When MgAg$_2$GeSe$_2$S$_2$ (C2) is calculated with DFT-r2SCAN, the bulk modulus B$_0$ is 55 GPa.